Calculated properties

| compound | symmetry | method | remark | net spin moment [μB/atom] |
|---|---|---|---|---|
| cubic Laves phase ZrMn$_2$ | - | GGA-PBE | - | 0.50 |
| olivine LiFeAsO$_4$ | No. 62 | r2SCAN+U | - | 0.00 |
| VMo3Ni2B4 | Pmm2 | r²SCAN | - | 0.00 |
| T′-La2CuO4 | I4/mmm | r²SCAN | - | 0.00 |
| Li$_2$CO$_3$ | No. 9 | r2SCAN0 | - | 0.00 |
| Sc3HfP | Pbcm | r²SCAN | - | 0.00 |
| ZnAl2S4 | I41/a | r²SCAN | - | 0.00 |
| Sc$_3$NiPt$_3$ | No. 148 | r²SCAN | - | 0.00 |
| cubic CsFe$_2$F$_6$ | - | GGA-PBE | - | 0.00 |
| NH$_4$PBr$_4$ | No. 12 | r2SCAN+D4 | - | 0.00 |
| TlIrS$_2$ | No. 166 | r2SCAN+rVV10 | - | 0.00 |
| K$_2$LiTi$_3$As$_4$ | No. 21 | r²SCAN | the magnetic order is undecided | 0.30 |
| LiFe2F7 | C2/c | r2SCAN+U | - | 0.00 |
| YPt$_2$Be$_2$ | No. 139 | r²SCAN | - | 0.00 |
| Tl2SeCl4 | P4/mmm | r2SCAN+rVV10 | - | 0.00 |
| Pb$_2$Mn$_7$O$_9$ | No. 38 | r2SCAN+U | the magnetic order is undecided | 0.28 |